First-principles data

ordered CaS0.5Se0.5 (space group R-3m, rhombohedral) (uniaxial ε_[0001] = +1.5%, ε_⊥ = 0) was studied in r2SCAN meta-GGA, where its ΔE vs. the undeformed cell equals 1.550 meV atom⁻¹ and its uniaxial stress (tension positive) equals 1.470 GPa.
CdIn2SnO6 (space group R3, rhombohedral) (uniaxial ε_[1-100] = +3%, ε_⊥ = 0) was studied in r2SCAN meta-GGA (remark: doubtful: two programs disagree under PBEsol), where its ΔE vs. the undeformed cell equals 9.686 meV atom⁻¹.
B2AsN (space group P-4m2, tetragonal) (+1% biaxial strain parallel to (001)) was studied in SG4, where its ΔE vs. the undeformed cell equals 2.509 meV atom⁻¹ and its mean in-plane normal stress in the tension-positive convention equals 4.326 GPa.
ordered Mg0.2Zn0.8S0.6Te0.4 (space group Imm2, orthorhombic) (uniaxial strain ε = -1% along [100]) was studied in r2SCAN meta-GGA, where its ΔE vs. the undeformed cell equals 0.577 meV atom⁻¹ and its uniaxial stress (tension positive) equals -0.789 GPa.
Within r2SCAN meta-GGA, Sr3Sc2O6 (space group I4/mmm, tetragonal) ((001) biaxial strain, ε_∥ = +2.4%, ε_⊥ = 0) (remark: doubtful: two programs disagree under PBEsol) is found to have a ΔE vs. the undeformed cell of 14.49 meV atom⁻¹.
ordered W0.75Mo0.25SO (space group Pm, monoclinic) (uniaxial ε_[100] = -3%, ε_⊥ = 0) was studied in BEEF-vdW, where its ΔE vs. the undeformed cell equals 14.89 meV atom⁻¹ and its uniaxial stress (tension positive) equals -10.00 GPa.
Within r2SCAN meta-GGA, Sn4STe3 (space group R-3m) (-1% uniaxial strain along [11-20]) is found to have a ΔE vs. the undeformed cell of 0.401 meV atom⁻¹ and a uniaxial stress (tension positive) of -0.491 GPa.
Within r2SCAN meta-GGA, hcp Ru (space group P63/mmc, hexagonal) (uniaxial strain ε = +1.5% along [0001]) (remark: doubtful) is found to have a ΔE vs. the undeformed cell of 5.151 meV atom⁻¹.
ordered MgSe0.75Te0.25 (space group Cm, monoclinic) (uniaxial strain ε = -0.5% along [010]) was studied in r2SCAN meta-GGA, where its ΔE vs. the undeformed cell equals 0.100 meV atom⁻¹ and its uniaxial stress (tension positive) equals -0.228 GPa.
Sn2SiGe5 (space group Cm) (+2% biaxial strain in the (001) plane) was studied in HSE06 hybrid DFT, where its ΔE vs. the undeformed cell equals 9.266 meV atom⁻¹ and its mean in-plane normal stress in the tension-positive convention equals 2.933 GPa.
Rb2TeS2 (space group Cmc21, orthorhombic) ((001) biaxial strain, ε_∥ = +3%, ε_⊥ = 0) was studied in PET-OMAD-S+D3(BJ) (machine-learned potential), where its ΔE vs. the undeformed cell equals 8.904 meV atom⁻¹ and its mean in-plane normal stress in the tension-positive convention equals 1.538 GPa.
Ti3Ru (space group Immm, orthorhombic) ((001) biaxial strain, ε_∥ = +2%, ε_⊥ = 0) was studied in PET-MAD-S 1.6 (machine-learned potential), where its ΔE vs. the undeformed cell equals 13.50 meV atom⁻¹ and its mean in-plane normal stress in the tension-positive convention equals 6.823 GPa.
Ga2AlN3 (space group I-4m2, tetragonal) (uniaxial strain ε = +1.6% along [110]) was studied in LAK, where its ΔE vs. the undeformed cell equals 1.429 meV atom⁻¹ and its uniaxial stress (tension positive) equals 3.071 GPa.
Within TM, rhombohedral perovskite BiAlO3 (+1.6% biaxial strain parallel to (11-20)) is found to have a ΔE vs. the undeformed cell of 4.591 meV atom⁻¹ and a mean in-plane normal stress in the tension-positive convention of 4.434 GPa.
Co2C (space group Pnnm, orthorhombic) (uniaxial strain ε = +1.2% along [100]) was studied in MACE-MPA-0 (machine-learned potential), where its ΔE vs. the undeformed cell equals 0.619 meV atom⁻¹ and its uniaxial stress (tension positive) equals 1.790 GPa.
Within DFT (PBEsol), Mg2ZnN2 (space group I4/mmm, tetragonal) (uniaxial strain ε = +1% along [100]) is found to have a ΔE vs. the undeformed cell of 0.829 meV atom⁻¹ and a uniaxial stress (tension positive) of 2.338 GPa.